ordered Mg₀.₅Zn₁.₅Y [No. 164], titanium atom occupying an yttrium lattice site (site 3 of 3), site fraction 1/12; SOGGA (remark: doubtful: it includes the strain energy of another functional's geometry); substitution energy: 0.77 eV
CoIrO₈Sb₂ [No. 2]; PET-OMat-S (machine-learned potential); elastic-constant Debye temperature TD: 449.0 K
C₅Mo₂Si₂Ti [No. 160]; rev-vdW-DF2; density of states N(E) averaged over approximately EF ± 0.4 eV: 0.386 states/eV per atom
GaSc [No. 63], (1 0 0)-oriented surface, 7.9-Å-thick slab; HSE06 (remark: doubtful: it includes the strain energy of another functional's geometry); surface energy σ: 1.63 J/m²
Ba₂O₃Zn [No. 15], silicon atom occupying an oxygen lattice site (site 1 of 4), site fraction 1/12; HSE06; avg. dopant–NN distance (2 neighbors): 2.057 Å; volume change per atom: 10.39 %
Ba₂Li₃N₄Nb [No. 15]; HSE06; computed E_gap: 3.45 eV
Ag₃Al₄Zn₄ [No. 2], (1 0 0)-oriented surface, 9.4-Å-thick slab; r²SCAN+SOC (remark: doubtful: it includes the strain energy of another functional's geometry); surface energy σ: 1.05 J/m²
MoIr3Al2 [P4/mmm], (101) surface, 13.8 Å film; MS-B86bl; WF: 4.16 eV
CdHg₆Te₇ [No. 1], neutral mercury self-interstitial, simulation box of 28 atoms; PBEsol; largest host-atom relaxation distance: 0.206 Å
CSc₆Si₂ [No. 225], (1 1 1)-oriented surface, 15.0-Å-thick slab; HSE06; density of states N(E) averaged over approximately EF ± 0.2 eV: 0.733 states/eV per atom
Pb₆S₂SeTe₃ [No. 12], (0 1 0)-oriented surface, 6.6-Å-thick slab; PBEsol; surface energy σ: 0.55 J/m²
Ga₃InSe₂Te₂ [No. 8], two-dimensional (2D) nanosheet, 1-layer; rev-vdW-DF2 (remark: doubtful); ionization potential: 5.44 eV